First-principles data

formula; system; functional; remark; result
low-cristobalite SiO2(101) (single-silanol coverage: 4.9 nm⁻²); "band of the Hf-O stretch of OH bonded to Hf and Ta (mixed with the Ta-O stretch of OH bonded to Hf and Ta; one mode per cell) at the reacting site after the step Ta-O-H* + HfCl4 → Ta-O-HfCl3* + HCl (earlier: TaCl5 binds at O-H and loses Cl as HCl, then H2O replaces the grafted group's Cl with OH, releasing HCl (four times)), lateral cell size 1.6 nm²"; r2SCAN+rVV10; the product may have lower forms; "mean length of the stretching bonds 2.144 Å; Cartesian force constant between the bond's two atoms (along the bond) 7.0 eV/Å²; share of the named motion in the band 61 %"
amorphous Si3N4 at surface coverages of 4.3 nm⁻² for NH2 and 4.3 nm⁻² for NH; band of the N-H stretch of NH bonded to two Si (one mode per cell) at the reacting site before the step N-H* + SiMe3(NMe2) → N-SiMe3* + HNMe2, lateral cell size 1.2 nm²; r2SCAN+rVV10; one small patch, and a learned potential made the glass; "mean length of the stretching bonds 1.010 Å; Cartesian force constant between the bond's two atoms (along the bond) 42.4 eV/Å²"